Relaxed structures from a DFT study of these cases:
- an O vacancy with added Se near the interface of amorphous SiO2 on amorphous InGaZnO4
- an O vacancy near the interface of amorphous SiO2 on amorphous InGaZnO4

They can include metastable forms and reference structures, such as a clean host or a free molecule. Learned potentials proposed many of the starting structures, and made any amorphous part.

A periodic cell (Ga20In20O149SeSi35Zn20, charge +3, net moment 1 μB), relaxed in r2SCAN:
245
Lattice="11 0 0 0 11 0 0 0 26.3236" pbc="T T T"
Si 9.326 10.079 0.095
O 7.63 9.996 0.167
O 4.669 10.27 0.156
O 6.716 1.913 0.434
O 9.815 0.532 0.476
Zn 8.849 2.109 0.501
O 4.625 3.788 0.535
Zn 0.485 5.788 0.456
O 1.565 7.471 0.518
Ga 6.258 0.165 0.647
O 2.049 2.499 0.599
O 1.996 10.368 0.739
In 5.462 5.81 0.931
O 9.597 5.993 0.993
O 6.721 7.463 1.161
O 10.008 9.023 1.151
Zn 2.995 3.907 1.763
Ga 0.888 8.779 1.824
In 8.704 7.546 1.936
In 1.799 1.013 2.043
O 9.123 3.208 2.071
O 1.098 4.776 2.118
O 6.025 10.88 2.428
Zn 4.526 9.473 2.487
O 4.312 5.472 2.656
Ga 10.704 3.694 2.789
O 2.618 8.517 2.817
O 3.16 2.547 3.143
O 6.04 3.011 3.147
O 10.911 7.552 3.104
O 0.649 10.338 3.086
O 3.448 10.973 3.218
Zn 7.855 2.541 3.29
O 0.566 2.166 3.409
Zn 3.66 7.066 3.602
Zn 0.81 5.96 3.741
O 8.192 8.656 3.671
Zn 7.393 10.397 3.737
In 4.959 1.343 3.761
Ga 5.545 4.638 3.812
O 7.026 5.748 3.862
O 5.108 8.347 4.092
Ga 2.191 9.936 4.093
O 8.528 0.939 4.155
O 10.302 4.643 4.399
In 10.573 0.685 4.572
Zn 6.841 7.526 4.729
Ga 2.302 2.324 4.776
In 9.983 8.28 4.827
O 2.404 6.2 4.854
O 6.157 0.141 5.147
O 1.696 0.623 5.27
In 8.398 5.041 5.308
O 4.77 4.822 5.49
O 4.077 2.119 5.572
O 7.208 3.325 5.676
O 2.389 9.109 5.704
Zn 5.159 9.487 5.693
O 1.685 3.679 5.867
O 8.618 7.044 5.871
O 10.499 9.984 5.851
O 10.027 1.916 6.249
Zn 10.782 3.704 6.225
Ga 3.044 4.882 6.226
O 0.211 7.181 6.229
Ga 1.993 7.442 6.24
In 7.786 1.319 6.282
Ga 5.571 3.635 6.737
O 6.151 8.004 6.728
Ga 4.248 1.081 7.064
In 1.553 10.557 7.103
O 4.278 10.278 7.181
O 9.399 4.864 7.284
O 3.088 6.451 7.371
O 5.851 1.878 7.521
Ga 9.973 6.709 7.525
O 7.845 10.514 7.501
Zn 5.146 6.613 7.659
Zn 9.725 10.007 7.657
O 3.762 3.899 7.758
O 6.377 5.001 7.801
Ga 7.376 8.745 7.872
O 2.672 1.189 8.062
Zn 10.234 1.789 8.281
O 8.329 2.289 8.29
O 9.133 8.194 8.313
O 0.072 0.056 8.505
Ga 7.9 4.096 8.496
Ga 2.431 2.919 8.632
O 1.989 8.97 8.554
O 0.588 3.27 8.706
O 0.374 6.25 8.83
Ga 6.481 1.416 9.245
In 3.964 9.8 9.18
O 4.445 7.753 9.25
In 2.36 6.937 9.464
Ga 10.836 4.695 9.635
O 6.838 8.846 9.694
O 4.902 0.558 9.831
O 6.513 3.258 9.872
O 8.979 4.709 9.925
Zn 4.996 4.458 10.036
Zn 0.947 9.624 10.107
O 3.183 3.008 10.344
O 7.642 0.683 10.482
O 6.456 6.014 10.608
Ga 5.702 7.651 10.59
O 3.579 5.634 10.699
In 8.401 9.762 10.71
O 2.813 10.133 10.996
O 10.383 10.223 11.021
In 3.336 1.131 11.198
O 1.474 7.906 11.194
Ga 8.119 5.694 11.284
In 7.819 2.555 11.427
O 0.512 4.892 11.364
O 9.85 2.297 11.508
Zn 2.393 4.33 11.543
O 9.089 7.16 11.732
Ga 10.745 0.771 11.982
O 1.409 1.509 12.138
O 4.923 8.328 12.158
In 0.166 6.845 12.407
O 6.055 2.471 12.544
Zn 10.418 3.784 12.632
O 8.085 4.363 12.592
O 7.612 9.524 12.636
In 2.755 8.839 12.776
Se 5.093 5.882 13.247
O 3.797 1.263 13.251
Zn 8.582 8.036 13.424
O 2.509 4.158 13.532
Ga 5.831 9.307 13.519
O 2.131 6.841 13.6
O 10.048 10.995 13.582
Si 5.322 1.573 13.697
O 10.332 5.441 13.749
O 6.094 0.137 13.792
Zn 8.067 0.104 13.786
O 10.434 8.315 13.817
O 1.453 10.032 13.888
In 1.978 2.014 14.105
O 8.385 1.955 14.24
O 10.967 2.736 14.244
Si 2.889 5.574 14.211
In 7.05 3.621 14.314
Si 10.93 9.784 14.304
O 4.168 9.235 14.496
O 6.867 8.084 14.572
O 6.127 5.569 14.782
O 5.466 2.517 14.988
Si 9.671 2.428 15.13
Si 9.796 5.384 15.251
O 9.03 3.935 15.543
O 8.564 6.432 15.472
Si 7 6.821 15.552
O 3.277 5.585 15.747
O 10.445 9.923 15.856
O 2.242 2.026 16.064
Si 4.135 9.667 16.093
O 0.04 5.577 16.217
O 9.964 1.476 16.374
O 5.473 10.538 16.35
O 2.833 10.495 16.535
O 7.999 10.794 16.545
Si 9.609 10.934 16.799
O 6.483 6.931 17.038
O 4.279 8.347 17.002
Si 2.543 0.961 17.217
O 4.458 3.734 17.2
Si 6.592 0.167 17.32
Si 3.487 5.003 17.269
O 6.377 1.767 17.483
O 1.987 4.753 17.815
Si 0.523 5.453 17.754
Si 5.175 7.383 17.93
O 3.856 1.363 18.093
Si 5.019 2.479 18.057
O 1.312 0.875 18.248
O 4.256 6.089 18.188
O 0.586 6.978 18.286
O 9.991 10.685 18.329
O 10.443 4.555 18.535
O 6.557 10.504 18.788
Si 10.989 0.693 19.138
O 10.116 2.042 19.308
O 5.795 8.048 19.263
O 5.397 3.034 19.525
O 2.614 8.135 19.583
Si 1.166 7.416 19.724
Si 10.295 3.557 19.804
Si 5.91 9.554 19.919
O 4.379 9.921 20.307
O 3.133 4.042 20.426
O 0.188 8.453 20.481
O 0.385 0.09 20.566
O 1.351 6.066 20.577
O 0.641 3.567 20.68
Si 4.698 3.824 20.737
O 9.028 4.059 20.686
O 5.327 5.308 20.925
Si 3.357 8.805 20.869
Si 1.779 4.606 21.09
O 6.733 9.673 21.291
Si 0.661 9.731 21.38
O 4.076 7.613 21.712
O 2.228 9.542 21.755
O 4.861 2.97 22.095
Si 5.044 6.381 22.102
Si 8.755 3.932 22.271
O 7.459 3.027 22.539
O 6.486 6.976 22.469
O 1.931 4.741 22.685
O 6.055 0.788 22.829
O 8.926 8.017 22.846
O 10.858 9.797 22.754
Si 6.754 10.329 22.793
O 10.111 3.372 22.94
Si 6.053 2.38 23.006
O 8.529 5.38 23.02
O 8.336 10.582 23.097
Si 7.881 6.862 23.229
O 4.394 5.553 23.364
Si 9.447 9.458 23.409
Si 2.947 5.008 23.894
O 6.074 9.387 23.9
O 5.743 2.803 24.542
Si 10.549 3.387 24.496
O 0.712 2.282 24.679
O 2.986 3.601 24.71
O 2.398 6.238 24.817
O 7.629 6.903 24.846
O 2.846 9.015 25.043
O 9.694 9.414 24.997
O 2.959 0.847 25.082
O 10.898 4.87 25.114
Si 2.204 2.3 25.314
O 9.114 3.133 25.259
In 8.728 5.229 25.634
In 6.258 8.406 25.642
Si 2.785 7.526 25.724
Si 3.103 10.411 25.858
Si 5.933 3.212 26.083
O 4.341 7.288 26.23
O 6.881 4.536 26.298

A periodic cell (Ga20In20O149SeSi35Zn20, charge +3, net moment 1 μB), relaxed in r2SCAN:
245
Lattice="11 0 0 0 11 0 0 0 26.3236" pbc="T T T"
O 6.913 4.546 0.026
Si 9.334 10.084 0.097
O 7.643 10.006 0.202
O 4.671 10.276 0.154
O 9.843 0.537 0.448
O 6.721 1.913 0.392
Zn 8.874 2.103 0.404
Zn 0.51 5.794 0.437
O 4.641 3.796 0.518
O 1.579 7.479 0.51
Ga 6.248 0.171 0.649
O 2.081 2.501 0.608
O 2.013 10.378 0.748
In 5.457 5.815 0.943
O 9.627 6.008 0.982
O 6.721 7.465 1.156
O 10.02 9.038 1.157
Zn 3.004 3.897 1.786
Ga 0.89 8.785 1.81
In 8.712 7.551 1.9
O 9.125 3.257 1.95
In 1.802 1.025 2.058
O 1.096 4.775 2.101
O 5.995 10.886 2.433
Zn 4.51 9.472 2.501
Ga 10.687 3.694 2.744
O 4.268 5.467 2.651
O 2.628 8.515 2.814
Zn 7.81 2.579 3.093
O 5.981 2.982 3.134
O 10.914 7.565 3.111
O 0.641 10.343 3.061
O 3.142 2.557 3.214
O 3.439 10.97 3.268
O 0.526 2.169 3.368
Zn 3.625 7.052 3.63
O 8.159 8.64 3.618
Zn 0.785 5.954 3.707
Zn 7.43 10.404 3.666
In 4.95 1.318 3.833
Ga 5.486 4.61 3.803
O 6.962 5.719 3.835
O 8.505 1.006 4.011
O 5.077 8.335 4.138
Ga 2.159 9.921 4.082
O 10.278 4.631 4.374
In 10.532 0.69 4.507
Zn 6.808 7.518 4.668
In 9.924 8.261 4.818
Ga 2.32 2.3 4.858
O 2.36 6.152 4.87
O 6.239 0.105 5.157
O 1.608 0.625 5.264
In 8.367 5.047 5.277
O 4.699 4.748 5.494
O 7.194 3.338 5.603
O 4.067 2.057 5.667
O 2.116 9.068 5.673
Zn 5.195 9.501 5.725
O 8.494 7.051 5.842
O 10.178 10.04 5.782
O 1.663 3.622 5.995
In 7.805 1.361 6.128
O 9.953 1.921 6.218
Zn 10.722 3.719 6.2
O 0.103 7.123 6.228
Ga 1.889 7.388 6.229
Ga 3.009 4.866 6.283
Ga 5.618 3.604 6.669
O 6.051 8.065 6.884
O 4.053 10.271 7.052
In 1.571 10.579 7.094
Ga 4.287 1.08 7.251
O 9.316 4.841 7.29
O 3.024 6.456 7.393
O 5.919 1.908 7.492
Ga 9.865 6.679 7.532
Zn 9.653 10.022 7.648
Zn 5.102 6.59 7.737
O 7.662 10.586 7.722
O 6.319 4.997 7.775
O 3.688 3.896 7.902
Ga 7.316 8.71 8.015
O 2.618 1.193 8.085
Zn 10.191 1.78 8.263
O 8.298 2.259 8.344
O 9.097 8.229 8.274
O 0.036 0.05 8.453
O 1.931 8.951 8.532
Ga 2.258 2.885 8.633
Ga 7.786 4.077 8.614
O 0.451 3.265 8.782
Ga 6.869 0.918 8.927
O 0.247 6.252 8.858
In 3.922 9.664 9.077
O 5.05 0.407 9.422
In 2.175 6.987 9.439
O 4.385 7.61 9.422
Zn 4.726 4.008 9.688
Ga 10.704 4.716 9.699
O 6.527 3.463 9.946
O 6.926 8.592 9.86
O 8.846 4.905 9.96
Zn 0.992 9.758 10.106
O 3.106 2.894 10.336
O 7.716 0.492 10.498
Ga 5.587 7.769 10.827
In 8.481 9.567 10.912
O 2.837 10.246 10.887
O 3.981 5.381 10.977
O 10.429 10.251 11.044
In 3.808 1.072 11.097
O 1.498 7.963 11.215
In 7.569 2.397 11.409
O 0.441 4.823 11.401
O 9.66 2.318 11.495
Ga 8.101 5.623 11.543
O 6.305 6.29 11.726
Zn 1.916 3.569 11.753
O 9.086 7.135 11.834
Ga 10.656 0.857 11.928
O 1.331 1.646 12.105
O 5.638 1.835 12.072
O 4.86 8.716 12.195
Se 4.906 5.201 12.445
In 0.237 6.818 12.436
Zn 10.19 3.746 12.709
O 7.976 4.154 12.664
In 2.805 8.977 12.801
O 7.684 9.527 12.816
O 3.68 0.892 13.289
O 2.673 4.205 13.44
O 10.037 0.063 13.578
Si 5.204 1.386 13.595
O 2.202 6.922 13.569
Zn 8.62 7.98 13.6
O 10.287 5.439 13.746
Ga 5.848 9.258 13.694
O 10.529 8.37 13.774
O 1.443 10.219 13.925
O 6.107 0.094 13.998
Zn 8.063 0.123 13.959
Si 2.997 5.634 14.082
In 1.825 1.464 14.156
O 10.959 2.687 14.254
Si 10.903 9.847 14.291
O 8.334 1.993 14.445
O 5.356 2.598 14.603
In 7.051 3.673 14.609
O 6.89 8.024 14.648
O 4.141 9.182 14.631
O 6.362 5.483 15.063
Si 9.703 2.463 15.224
Si 9.88 5.441 15.3
O 3.499 5.668 15.59
O 8.747 6.577 15.551
O 9.149 3.99 15.665
Si 7.104 6.766 15.653
O 10.43 9.943 15.845
O 2.204 1.898 16.053
O 0.208 5.621 16.153
Si 4.136 9.602 16.219
O 10.013 1.479 16.443
O 5.465 10.491 16.456
O 8.017 10.798 16.571
O 2.831 10.426 16.674
Si 9.625 10.94 16.835
O 4.532 3.693 17.016
Si 3.674 5.048 17.107
O 4.317 8.305 17.142
O 6.705 7.124 17.155
Si 2.549 0.926 17.277
Si 6.608 0.158 17.353
O 6.381 1.771 17.401
O 2.177 4.843 17.688
Si 0.687 5.474 17.691
Si 5.038 2.509 17.992
Si 5.333 7.383 17.989
O 3.869 1.407 18.1
O 4.508 6.003 18.112
O 1.347 0.878 18.343
O 0.669 6.981 18.274
O 10.023 10.669 18.356
O 10.636 4.517 18.458
O 6.6 10.552 18.846
Si 10.992 0.695 19.182
O 10.123 2.052 19.31
O 5.43 3.133 19.428
O 5.849 8.056 19.369
O 2.669 8.108 19.613
Si 1.21 7.412 19.729
Si 10.388 3.573 19.755
Si 5.952 9.581 19.968
O 4.413 9.942 20.333
O 3.186 4.091 20.417
O 0.231 8.46 20.474
O 0.339 0.098 20.624
O 9.135 4.142 20.623
O 1.349 6.055 20.583
O 0.721 3.53 20.652
Si 4.756 3.877 20.685
O 5.376 5.359 20.917
Si 3.392 8.82 20.885
Si 1.819 4.604 21.085
O 6.772 9.722 21.336
Si 0.681 9.73 21.395
O 2.255 9.575 21.745
O 4.087 7.638 21.762
O 4.949 2.989 22.019
Si 5.065 6.404 22.112
Si 8.825 3.983 22.202
O 7.538 3.055 22.45
O 6.492 7.013 22.508
O 1.954 4.73 22.683
O 8.933 8.043 22.835
O 10.909 9.757 22.791
Si 6.81 10.381 22.83
O 6.123 0.843 22.875
O 10.175 3.424 22.89
Si 6.133 2.441 22.967
O 8.56 5.412 22.965
O 8.398 10.619 23.118
Si 7.906 6.878 23.223
O 4.415 5.546 23.355
Si 9.478 9.463 23.42
Si 2.97 5.008 23.889
O 6.124 9.447 23.939
O 5.825 2.921 24.491
Si 10.573 3.414 24.456
O 0.724 2.304 24.684
O 3.008 3.602 24.709
O 2.415 6.241 24.808
O 7.667 6.899 24.844
O 2.852 9.025 25.039
O 9.691 9.389 25.012
O 2.963 0.853 25.079
O 10.91 4.884 25.105
O 9.116 3.148 25.178
Si 2.219 2.309 25.317
In 8.745 5.227 25.639
In 6.28 8.402 25.639
Si 2.798 7.533 25.713
Si 3.11 10.419 25.858
Si 5.958 3.24 26.061
O 4.354 7.294 26.218

A periodic cell (Ga20In20O149SeSi35Zn20, charge +2), relaxed in r2SCAN:
245
Lattice="11 0 0 0 11 0 0 0 26.3236" pbc="T T T"
O 6.873 4.542 0.01
Si 9.31 10.111 0.085
O 4.698 10.286 0.078
O 7.62 9.994 0.195
O 9.78 0.578 0.408
O 6.678 1.9 0.388
Zn 0.482 5.793 0.434
Zn 8.804 2.145 0.536
O 4.604 3.795 0.525
O 1.543 7.501 0.536
O 2.097 2.511 0.648
Ga 6.238 0.165 0.683
O 2.059 10.418 0.804
In 5.408 5.812 0.904
O 9.594 6.042 0.929
O 6.648 7.477 1.152
O 10.013 9.083 1.16
In 8.67 7.58 1.815
Zn 2.974 3.89 1.854
Ga 0.878 8.797 1.853
In 1.844 1.05 2.133
O 9.008 3.307 2.051
O 1.048 4.77 2.094
O 5.994 10.803 2.454
O 4.242 5.454 2.631
Zn 4.546 9.423 2.633
Ga 10.626 3.691 2.76
O 2.667 8.509 2.841
O 5.913 2.898 3.071
O 10.914 7.6 3.133
O 0.678 10.331 3.111
O 0.436 2.13 3.279
O 3.122 2.546 3.314
O 3.48 10.956 3.35
Zn 7.798 2.659 3.363
O 8.111 8.591 3.54
Ga 5.468 4.54 3.739
Zn 0.742 5.955 3.685
Zn 3.613 7.009 3.655
Zn 7.471 10.381 3.691
O 6.974 5.604 3.806
In 5.027 1.238 3.931
O 8.518 0.966 4.04
Ga 2.187 9.904 4.124
O 5.068 8.254 4.259
O 10.253 4.674 4.369
In 10.568 0.688 4.528
Zn 6.799 7.418 4.539
In 9.815 8.259 4.808
O 2.321 6.16 4.863
Ga 2.474 2.285 5.024
O 6.278 10.952 5.214
O 1.652 0.645 5.328
O 7.253 3.158 5.412
O 4.723 4.699 5.429
In 8.278 5.007 5.425
O 2.141 9.082 5.722
O 9.887 10.082 5.729
O 4.205 1.992 5.803
O 8.361 7.056 5.82
Zn 5.243 9.369 5.889
O 1.77 3.644 6.052
Zn 10.822 3.776 6.093
In 7.914 1.235 6.19
O 10.072 1.974 6.173
Ga 1.804 7.39 6.195
Ga 3.093 4.947 6.32
O 0.009 7.266 6.258
Ga 5.603 3.482 6.597
O 9.499 4.854 7.241
O 5.966 8.034 7.244
O 4.107 10.246 7.194
In 1.833 10.636 7.184
O 2.764 6.437 7.426
Ga 4.476 1.022 7.501
O 6.116 1.852 7.469
O 6.696 4.789 7.465
Ga 9.871 6.693 7.592
Zn 9.739 9.997 7.664
O 3.925 4.016 7.842
O 7.735 10.613 7.856
O 2.768 1.329 8.212
Zn 10.452 1.834 8.169
Zn 5.712 6.351 8.182
Ga 7.314 8.799 8.181
O 8.528 2.171 8.298
O 9.083 8.229 8.338
O 0.156 0.05 8.366
Ga 7.914 3.912 8.602
O 2.046 9.047 8.601
Ga 2.532 3.078 8.661
O 0.683 3.314 8.836
O 0.215 6.317 8.924
Ga 6.997 1.058 9.07
In 4.131 9.547 9.259
O 5.1 0.459 9.431
In 2.117 7.098 9.36
O 4.233 7.458 9.636
Ga 10.761 4.699 9.671
O 6.671 3.044 9.848
O 8.924 4.817 9.888
O 6.34 5.861 10.032
O 6.771 8.699 9.984
Zn 1.063 9.841 10.123
O 3.331 3.175 10.422
Zn 5.148 4.119 10.367
O 7.762 0.441 10.642
Ga 5.624 7.485 10.934
O 2.901 10.294 10.905
In 8.489 9.471 11.009
O 10.431 10.278 10.958
In 3.788 1.16 11.089
O 1.49 7.995 11.193
Ga 7.876 5.696 11.273
O 9.754 2.387 11.392
O 0.493 4.887 11.373
In 7.675 2.31 11.586
O 8.975 7.157 11.707
Ga 10.668 0.886 11.844
Zn 1.886 3.578 11.763
O 1.389 1.646 11.985
O 5.63 1.938 12.126
O 4.834 8.687 12.154
In 0.207 6.854 12.376
O 7.958 4.243 12.506
O 6.298 6.475 12.459
Zn 10.13 3.871 12.605
Se 4.988 5.184 12.717
In 2.811 8.954 12.791
O 7.69 9.425 12.909
O 3.653 0.942 13.278
O 9.988 0.091 13.471
O 2.532 4.106 13.516
O 2.195 6.849 13.502
Si 5.189 1.365 13.62
Zn 8.55 7.812 13.616
O 10.241 5.518 13.701
O 10.466 8.39 13.669
Ga 5.824 9.152 13.674
O 1.397 10.235 13.837
O 6.049 0.018 13.893
Zn 7.999 0.081 13.963
In 1.8 1.551 14.093
O 10.893 2.696 14.108
Si 2.975 5.555 14.051
O 8.245 2.047 14.168
Si 10.85 9.869 14.181
In 6.879 3.819 14.402
O 4.089 9.136 14.625
O 5.405 2.476 14.724
O 6.822 7.992 14.768
Si 9.591 2.484 15.026
Si 9.848 5.439 15.258
O 9.076 3.997 15.509
O 6.422 5.404 15.51
O 3.43 5.653 15.581
O 8.771 6.627 15.559
O 10.349 9.969 15.735
Si 7.127 6.789 15.809
O 2.118 1.861 16.024
O 0.172 5.538 16.135
Si 4.09 9.592 16.198
O 9.865 1.507 16.268
O 5.369 10.563 16.383
O 7.924 10.806 16.471
O 2.764 10.384 16.664
Si 9.537 10.973 16.712
O 4.45 3.665 17.023
Si 3.647 5.05 17.09
Si 2.485 0.895 17.244
O 4.351 8.341 17.166
Si 6.533 0.147 17.306
O 6.786 7.253 17.305
O 6.334 1.749 17.462
O 2.155 4.862 17.71
Si 0.653 5.456 17.675
Si 4.971 2.489 17.99
Si 5.337 7.396 18.026
O 3.8 1.38 18.075
O 4.52 6.005 18.066
O 0.627 6.977 18.234
O 9.929 10.722 18.238
O 1.28 0.865 18.314
O 10.598 4.533 18.481
O 6.538 10.452 18.763
Si 10.904 0.697 19.114
O 10.062 2.068 19.272
O 5.343 3.112 19.437
O 5.746 8.019 19.466
O 2.624 8.1 19.597
Si 1.167 7.396 19.694
Si 10.327 3.576 19.761
Si 5.892 9.574 19.96
O 4.36 9.962 20.335
O 3.101 4.035 20.433
O 0.173 8.431 20.437
O 1.304 6.037 20.547
O 0.204 0.063 20.553
O 0.639 3.519 20.688
Si 4.676 3.86 20.69
O 9.081 4.133 20.653
O 5.255 5.361 20.905
Si 3.332 8.833 20.867
Si 1.75 4.593 21.091
Si 0.597 9.72 21.343
O 6.741 9.773 21.303
O 2.175 9.603 21.688
O 4.013 7.664 21.778
O 4.898 2.993 22.033
Si 4.987 6.415 22.102
Si 8.778 3.974 22.235
O 7.484 3.055 22.476
O 6.441 6.985 22.466
O 1.89 4.76 22.685
O 10.842 9.743 22.748
O 8.868 8.039 22.846
Si 6.765 10.385 22.817
O 6.07 0.842 22.891
O 10.112 3.398 22.938
Si 6.075 2.44 22.984
O 8.512 5.407 23.005
O 8.35 10.621 23.122
Si 7.832 6.878 23.23
O 4.348 5.572 23.361
Si 9.427 9.46 23.417
Si 2.9 5.042 23.897
O 6.088 9.403 23.885
O 5.76 2.918 24.503
Si 10.53 3.396 24.503
O 0.697 2.304 24.735
O 2.947 3.644 24.728
O 2.341 6.285 24.802
O 7.576 6.906 24.846
O 9.674 9.399 25.005
O 2.947 0.883 25.096
O 10.878 4.883 25.103
O 2.8 9.061 25.061
O 9.091 3.14 25.255
Si 2.198 2.333 25.357
In 8.697 5.229 25.61
In 6.194 8.441 25.64
Si 2.743 7.564 25.721
Si 3.11 10.45 25.877
Si 5.918 3.228 26.074
O 4.3 7.3 26.201

A periodic cell (Ga20In20O149SeSi35Zn20, charge +1, net moment 1 μB), relaxed in r2SCAN:
245
Lattice="11 0 0 0 11 0 0 0 26.3236" pbc="T T T"
O 6.847 4.565 0.003
Si 9.298 10.105 0.101
O 4.702 10.307 0.103
O 7.604 10.003 0.17
O 9.758 0.572 0.441
O 6.698 1.918 0.434
Zn 0.456 5.806 0.544
O 1.526 7.506 0.521
Zn 8.816 2.155 0.615
O 4.607 3.789 0.59
Ga 6.248 0.181 0.72
O 2.122 2.538 0.716
O 2.042 10.447 0.815
In 5.384 5.831 0.931
O 9.56 6.04 1.002
O 6.656 7.477 1.15
O 9.976 9.064 1.174
In 8.641 7.574 1.923
Ga 0.872 8.775 1.883
Zn 2.981 3.913 1.959
O 9.023 3.299 2.142
In 1.853 1.052 2.175
O 1.059 4.787 2.179
O 6.008 10.835 2.485
Zn 4.55 9.446 2.636
O 4.265 5.472 2.674
Ga 10.654 3.693 2.834
O 2.636 8.514 2.827
O 5.952 2.921 3.126
O 10.894 7.549 3.099
O 0.662 10.296 3.163
O 0.434 2.101 3.317
O 3.463 10.978 3.326
O 3.125 2.552 3.397
Zn 7.815 2.609 3.439
Zn 3.617 7.052 3.711
O 8.112 8.584 3.664
Ga 5.537 4.585 3.765
Zn 0.775 5.978 3.84
Zn 7.401 10.353 3.797
O 6.987 5.728 3.899
In 4.996 1.277 3.983
O 8.504 0.924 4.142
Ga 2.201 9.899 4.14
O 5.066 8.307 4.208
O 10.279 4.666 4.432
In 10.578 0.674 4.594
Zn 6.781 7.503 4.812
In 9.916 8.267 4.803
O 2.348 6.249 4.935
Ga 2.461 2.234 5.104
O 6.184 10.967 5.252
O 1.647 0.588 5.414
O 4.744 4.651 5.415
In 8.333 5.033 5.396
O 7.268 3.222 5.503
O 2.581 9.113 5.72
O 10.061 10.03 5.78
O 4.138 1.865 5.894
O 8.572 7.047 5.921
Zn 5 9.437 5.878
O 1.744 3.663 6.016
O 10.078 1.955 6.222
Zn 10.811 3.757 6.193
Ga 3.078 4.968 6.204
O 0.171 7.223 6.184
In 7.903 1.28 6.255
Ga 1.933 7.58 6.482
Ga 5.6 3.57 6.717
O 6.13 8.02 6.842
O 9.438 4.844 7.269
O 3.168 6.471 7.349
In 1.99 10.58 7.288
O 6.122 1.909 7.511
Ga 9.915 6.74 7.494
O 4.218 10.206 7.526
Ga 4.507 1.038 7.649
O 6.581 4.957 7.593
O 3.9 3.978 7.731
Zn 9.85 10.018 7.698
O 7.836 10.689 7.783
Zn 5.274 6.498 7.853
Ga 7.374 8.835 7.921
Zn 10.463 1.804 8.219
O 8.555 2.252 8.332
O 9.12 8.27 8.34
O 1.71 8.669 8.254
O 0.275 0.055 8.422
O 2.794 1.329 8.402
Ga 2.549 3.15 8.643
Ga 7.96 4.051 8.552
O 0.698 3.316 8.758
O 0.258 6.285 8.792
Ga 7.031 1.212 9.137
In 2.254 6.903 9.374
O 4.386 7.471 9.433
O 5.161 0.675 9.608
Ga 10.866 4.717 9.628
In 4.712 9.6 9.61
O 6.734 8.871 9.674
O 6.768 3.147 9.845
O 9.044 4.76 9.922
Zn 1.033 9.566 9.961
O 3.336 3.185 10.403
O 6.573 5.906 10.557
O 7.832 0.518 10.682
Zn 5.245 3.88 10.739
O 2.929 10.101 10.717
In 8.454 9.441 10.759
In 3.248 1.133 10.883
O 10.427 10.132 10.862
Ga 5.234 6.998 11.014
O 1.544 7.944 11.173
Ga 8.196 5.688 11.31
O 9.936 2.356 11.382
O 0.557 4.954 11.357
In 7.907 2.474 11.511
Zn 2.415 4.431 11.595
O 4.179 5.461 11.576
Ga 10.716 0.738 11.745
O 9.121 7.212 11.725
O 1.397 1.452 11.918
O 4.885 8.544 11.995
O 5.93 2.5 12.292
In 0.236 6.886 12.41
Zn 10.437 3.822 12.601
O 8.152 4.331 12.6
In 2.804 8.88 12.733
O 7.669 9.393 12.703
O 3.748 1.227 12.992
O 10.043 0.024 13.397
Se 5.08 5.599 13.354
O 6.059 0.107 13.522
Si 5.267 1.536 13.468
Ga 5.876 9.205 13.489
Zn 8.041 0.127 13.554
O 2.373 4.138 13.563
O 2.189 6.825 13.55
Zn 8.629 7.935 13.57
O 10.359 5.492 13.742
O 10.502 8.366 13.766
O 1.478 10.137 13.791
In 1.948 1.931 13.924
O 8.307 1.984 14.125
O 10.931 2.675 14.14
Si 2.918 5.534 14.199
Si 10.939 9.869 14.179
In 6.917 3.71 14.307
O 4.196 9.197 14.471
O 6.879 7.974 14.611
O 5.432 2.389 14.807
Si 9.61 2.447 15.018
O 6.336 5.434 15.299
Si 9.85 5.388 15.254
O 9.045 3.954 15.471
O 8.745 6.55 15.558
Si 7.117 6.784 15.698
O 10.434 10.027 15.726
O 3.189 5.629 15.767
O 2.239 1.918 15.896
Si 4.166 9.641 16.058
O 0.121 5.448 16.217
O 9.864 1.524 16.3
O 5.47 10.578 16.252
O 2.838 10.423 16.519
O 7.976 10.774 16.557
Si 9.581 10.973 16.716
O 4.364 8.366 17.021
Si 2.54 0.927 17.104
O 4.444 3.722 17.118
Si 3.537 5.038 17.238
O 6.712 7.188 17.192
Si 6.56 0.173 17.272
O 6.363 1.779 17.44
Si 0.576 5.399 17.76
O 2.071 4.784 17.897
Si 5.288 7.423 17.948
O 3.836 1.358 17.999
Si 4.992 2.481 17.991
O 4.413 6.078 18.119
O 1.31 0.912 18.151
O 10.016 10.688 18.232
O 0.563 6.935 18.282
O 10.504 4.506 18.57
O 6.438 10.515 18.745
Si 0.014 0.672 19.06
O 10.131 2.003 19.317
O 5.737 8.064 19.366
O 5.338 3.03 19.477
O 2.579 8.089 19.595
Si 1.129 7.372 19.725
Si 10.32 3.51 19.832
Si 5.843 9.597 19.93
O 4.308 9.933 20.346
O 0.436 0.027 20.465
O 3.122 4.036 20.467
O 0.141 8.405 20.478
O 1.302 6.028 20.593
O 0.649 3.507 20.735
Si 4.692 3.813 20.722
O 9.057 4.011 20.726
O 5.321 5.296 20.916
Si 3.32 8.772 20.878
Si 1.763 4.583 21.124
Si 0.625 9.698 21.348
O 6.696 9.778 21.277
O 4.05 7.592 21.722
O 2.174 9.473 21.773
O 4.895 2.962 22.076
Si 5.035 6.368 22.096
Si 8.774 3.928 22.315
O 6.481 6.966 22.444
O 7.478 3.022 22.592
O 1.913 4.738 22.715
O 10.793 9.841 22.7
Si 6.718 10.351 22.811
O 6.029 0.808 22.925
O 8.902 8.032 22.858
O 10.12 3.385 23.02
O 8.528 5.395 23.019
Si 6.052 2.405 23.05
O 8.298 10.596 23.123
Si 7.859 6.87 23.238
O 4.383 5.548 23.363
Si 9.417 9.477 23.416
Si 2.922 5.061 23.918
O 6.047 9.344 23.858
O 5.712 2.871 24.563
Si 10.544 3.425 24.586
O 0.716 2.34 24.814
O 2.957 3.691 24.792
O 2.364 6.343 24.753
O 7.588 6.917 24.847
O 9.692 9.438 25
O 2.967 0.925 25.138
O 2.802 9.097 25.083
O 10.887 4.92 25.166
O 9.109 3.169 25.342
Si 2.221 2.373 25.426
In 8.69 5.257 25.668
Si 2.736 7.59 25.722
In 6.194 8.45 25.654
Si 3.112 10.481 25.909
Si 5.91 3.229 26.124
O 4.291 7.316 26.212
